We ran transition-state theory on rev-vdW-DF2//r2SCAN+rVV10 on the reaction HfCp(NMe2)3 → Hf(C5H5)(NMe2)2* + NMe2* (with further changes of bonds; HfCp(NMe2)3 = (cyclopentadienyl)tris(dimethylamido)hafnium) on Cu2O(100) with 5.6 bridging OH per nm² (a model of copper's native oxide) (1.43 nm² cell, gas at 10 Pa) (remark: this method missed its lab check on sticking probabilities; a lower path may exist; with estimated vibrations) and found that its log10 of the first-order rate constant for reaction of the adsorbed species, in s⁻¹, at 250 °C is 4.6. When an In atom (bonded to 6 O; 2.81 Å from the defect) at interstitial H (charge +1; as a hydroxyl; nearest metals In at 2.5 Å, Ga at 2.7 Å, In at 2.7 Å, In at 2.8 Å and In at 3.1 Å) in amorphous In-Ga-Zn oxide (In:Ga:Zn = 2:1:1) is calculated with HSE06 on r2SCAN geometries (remark: such values missed their lab check, which had only other elements; a learned potential made the glass), the C_Q(¹¹⁵In) is -227 MHz. We ran HSE06 on r2SCAN geometries on an O atom (bonded to 3 In and 1 Zn; 3.53 Å from the defect) at interstitial H (charge -1; as a hydroxyl; nearest metals In at 2.2 Å, Zn at 2.4 Å, Zn at 2.5 Å, In at 2.5 Å and In at 2.9 Å) in amorphous multicomponent oxide with In, Ga and Zn cations in a mole ratio of 5:1:6 (remark: such values missed their lab check; a learned potential made the glass; metals trap two of the electrons, and in HSE06 such forms are almost never as stable as charge +1; includes a lasting rearrangement of the glass) and found that its nuclear quadrupole coupling constant C_Q of ¹⁷O is 3.31 MHz. When the gas-phase reaction [LuI3]2 → 2 LuI3 is calculated with ωB97M-V//PBE0-D3(BJ) (remark: not checked against measurements), the ΔH_298K of dissociation is 201.5 kJ/mol, the ΔGr at 298 K and 1 bar is 147 kJ/mol, the ΔGr at 500 K and 1 bar is 106 kJ/mol and the ΔGr at 700 K and 1 bar is 65 kJ/mol. When the reaction [C6H5N]H* + Ru(dmpd)2 → [C6H5N]Ru(dmpd)* + Hdmpd (Ru(dmpd)2 = bis(2,4-dimethylpentadienyl)ruthenium) at a full inhibitor layer of aniline (bound by aniline → C6H6N* + ½ H2; 1.9 per nm²) on pristine Ru(0001) (1.57 nm² supercell) is calculated with r2SCAN+rVV10 (remark: not checked against measurements; a spectator ligand has slipped on or left its metal), the TS energy relative to separated reactants is 1.42 eV, the reaction barrier from the adsorbed state is 2.53 eV and the ΔE, separated reactants → separated products is -0.43 eV. When V_O defect in the interface region of a-Al2O3 on a-InGa3Zn2O8 (2-coordinated site (all Al) in amorphous Al2O3, 1.9 Å away from interface 2) is calculated with HSE (remark: one site in one model; this method missed its lab check), the Fermi contact coupling of 27Al at the atom carrying the most spin, charge state +1 is 1087.8 MHz. We ran CCSD(T)//ωB97X-D3(BJ) on the gas-phase dissociative ionization e⁻ + MoO2(NH2) → MoO2⁺ + NH2 + 2 e⁻ (remark: not checked against measurements; some of this molecule's thresholds have a large triples correction) and found that its 0 K thermochemical limit for the reaction is 12.72 eV. We ran transition-state theory with Eckart tunneling on CCSD(T)//ωB97X-D3(BJ) on gas-phase SiH2Cl2 activation by RhCl(CO)2 through oxidative addition to yield Rh(SiH2Cl)Cl2(CO)2 (remark: the same calculation in ωB97M-V missed its lab check on rates; overstated, as the saddle lies below the reactants; may be far slower at low pressure; its basis overbinds saddles with such heavy atoms, so the barrier is probably too low) and found that its log10 of the high-pressure-limit rate constant (cm³ molecule⁻¹ s⁻¹) at 100 °C is -12.3, its log10 of the high-pressure-limit rate constant (cm³ molecule⁻¹ s⁻¹) at 200 °C is -13.0, its log10 of the high-pressure-limit rate constant (cm³ molecule⁻¹ s⁻¹) at 300 °C is -13.4 and its log10 of the high-pressure-limit rate constant (cm³ molecule⁻¹ s⁻¹) at 400 °C is -13.7. We ran r²SCAN on a B_Al-H_i pair in w-AlN (charge -1, Cs symmetry, local vibrational mode: the 3rd highest of 5, a bend or wag of H across its bond to B) and found that its mode kinetic energy fraction on the defect H is 0.95, its mode kinetic energy fraction on N at 1.64 Å from the defect's B is 0.02 and its inclination to the c axis of the motion of the hydrogen atom in the defect is 20 degrees. We ran ωB97M-V/SMD//B3LYP-D4 on Al–O bond cleavage in Al(OH)2(H2O)-OAl(OH)2(H2O) (a cluster model of Al2O3) by H2PO4⁻ in aqueous solution (3 added explicit waters, c(etchant) = 1 mol/L, via initial addition of the new group to the metal) (remark: this method missed its lab check; includes the metal's uptake of water; the metal may hold too few waters; forms with a further bridge, which can be much lower, were left out) and found that its ΔGRC relative to isolated reactants (T = 25 °C) is -14.3 kJ/mol, its G(TS1) − G(separated reactants) for Al–O formation at 25 °C is -2.7 kJ/mol, its G(intermediate) − G(separated reactants) at 25 °C (bond intact, new non-aqua ligand on the metal) is -47.8 kJ/mol, its Gibbs free energy of TS2 (Al–O bond cleavage) relative to the separated reactants at 25 °C is -8.6 kJ/mol and its relative free energy of the product complex (PC) at 25 °C, with the sum of the isolated reactants set to zero is -32.1 kJ/mol. We ran r2SCAN+rVV10//rev-vdW-DF2 on OSiO on the Al/Ni-terminated (110) surface of NiAl (remark: the same calculation in rev-vdW-DF2 missed its lab check) and found that its formation energy relative to H2O(g), SiH4(g) and H2(g) is -2.43 eV. We ran r2SCAN+rVV10 on the tetragonal P42/nmc phase of Hf0.5Zr0.5O2 with Al (6.25% of cation sites) and Si (3.12% of cation sites), charge-balanced by vacancies on 1.56% of the O sublattice (fully relaxed, single Zr15Hf14Al2SiO63 SQS) (remark: the tetragonal cell is distorted, and is tetragonal only on average) and found that its effective coordination number of Al is 4.8, its mean bond length at Al sites is 1.863 Å, its effective coordination number of Hf is 6.4, its mean bond length at Hf sites is 2.122 Å, its effective coordination number of Zr is 6.5 and its mean bond length at Zr sites is 2.141 Å. We ran RPBE//r2SCAN+rVV10 on the reaction Si* + F* + SiH4(g) → SiH* + SiH3F(g) at a top Si atom (originally bonded to 3 N and 1 F) on β-Si3N4(0001) surface terminated with 6.0 F and 6.0 NH per nm² (1.50 nm² surface cell) (remark: not checked against measurements) and found that its reaction energy ΔE for taking up the ligand is 0.28 eV. When the reaction Al(hfac)* + F* + Hhfac(g) → Al(hfac)2* + HF(g) at a top Al atom (originally bonded to 3 F and 3 O) on fluorinated alpha-Al2O3(0001), 10.2 F/nm² (restructured surface, 1.37 nm² supercell) is calculated with RPBE//r2SCAN+rVV10 (remark: not checked against measurements; a state may be metastable; the starting site has a lower form; the surface has many rebuilt forms, and lower ones may exist), the reaction energy ΔE for taking up the ligand is 1.12 eV. We ran HSE on a B_Ga-N_i pair in α-GaN (charge +1, spin 1, about Cs symmetry, nucleus: N with 1 N at 1.27 Å, 1 B at 1.61 Å and 1 Ga at 2.12 Å, part of the defect and with the most spin) and found that its PAW-sphere p spin population of the atom is 0.568 electrons. We ran LAK on r2SCAN geometries on a Ga atom (bonded to 4 O; 3.44 Å from the defect) at an O vacancy holding one H (charge -1; as H on metal; the missing O was bonded to 2 In and 1 Zn; nearest metals In at 1.8 Å, In at 1.8 Å, Zn at 2.0 Å, Ga at 3.0 Å and Ga at 3.4 Å) in amorphous InGaZnO4 generated with a cooling rate of 3 K/ps (remark: such values missed their lab check; a learned potential made the glass; metals trap two of the electrons, and in HSE06 such forms are almost never as stable as charge +1) and found that its C_Q (e²qQ/h) of ⁷¹Ga is -19.3 MHz.